Simulation summary

compound	symmetry	case	functional	remark	result
scandium trialuminide	Pm$\bar{3}$m	Ge_Sc at the (111) APB, with a 1/2[1$\bar{1}$0] translation across the fault, measured from the value at its bulk site	RPBE on rescaled r²SCAN geometries (VASP)	not checked against measurements; the reference site may not be converged	site energy (1.2 Å from the fault's middle, beside 11 Al and 1 Sc) -0.866 eV; site energy (3.5 Å from the fault's middle, beside 12 Al) -0.317 eV
boron monoarsenide	F$\bar{4}$3m	Ti substituting for B at the (111) coherent twin boundary, rotation-type twin, net charge +1, vs. the equivalent bulk site on whichever side of the polar fault is lower in energy	HSE06 on r²SCAN geometries (VASP)	not checked against measurements; uncertain by about 0.005 eV from the potential step across the fault	site energy (1.1 Å from the fault's middle towards the anion face, in hexagonal stacking) 0.146 eV; site energy (1.7 Å from the fault's middle towards the cation face, in cubic stacking) -0.273 eV
molybdenum	Im$\bar{3}$m	lead as a solute on the (110) face, unreconstructed vicinal (5 4 $\bar{1}$) surface, steps along [1$\bar{1}$1], terrace width 11.5 Å, one Pb per 8.1 Å of step length, relative to Pb substituting for a surface-layer Mo atom at the terrace center	r²SCAN+rVV10 on rescaled PBEsol geometries	not checked against measurements	site energy (in place of a step-edge Mo atom) -0.32 eV; site energy (attached to the step as an adatom, with the extra Mo atom at the bulk's energy) -0.28 eV; site energy (as an adatom on the terrace, with the extra Mo atom at the bulk's energy) 0.45 eV
metallic silver	Fm$\bar{3}$m	Si substituting for Ag at the (111) coherent twin boundary, bulk site taken as the zero of energy	PBEsol on rescaled r²SCAN geometries (VASP)	not checked against measurements	site energy (0.0 Å from the fault's middle, in hexagonal stacking) -0.037 eV; site energy (2.4 Å from the fault's middle, in cubic stacking) -0.016 eV
W	Im-3m	solute Mn on the (110) surface, unreconstructed, with the step along [1-11], on the vicinal (5 4 -1) surface with terraces 11.6 Å wide, one Mn per 8.2 Å of step, relative to Mn in place of a top-layer W atom in the terrace's middle	r²SCAN+rVV10 on rescaled PBEsol geometries	not checked against measurements; a single point with large forces left, so relaxing it would change the energy; relaxed with another moment than this method's	site energy (in place of a step-edge W atom) -0.27 eV; site energy (in place of a top-layer W atom at the step's foot) 0.59 eV; site energy (attached to the step as an adatom, with the extra W atom at the bulk's energy) -0.50 eV; site energy (as an adatom on the terrace, with the extra W atom at the bulk's energy) 0.20 eV
gold	Fm$\bar{3}$m	Hf substituting for Au at the (111) coherent twin boundary, bulk site taken as the zero of energy	PBEsol on rescaled r²SCAN geometries (VASP)	not checked against measurements	site energy (0.0 Å from the fault's middle, in hexagonal stacking) 0.042 eV; site energy (2.4 Å from the fault's middle, in cubic stacking) -0.005 eV
aluminium nitride	F$\bar{4}$3m	As_Al at the ISF on the (111) plane, q = 0, with respect to the same defect in the bulk	HSE06 on r²SCAN geometries (VASP)	not checked against measurements; a lower structure may be missing	site energy (0.3 Å from the fault's middle towards the cation face, in hexagonal stacking) 0.111 eV; site energy (2.2 Å from the fault's middle towards the anion face, in hexagonal stacking) 0.032 eV; site energy (4.7 Å from the fault's middle towards the anion face, in cubic stacking) -0.196 eV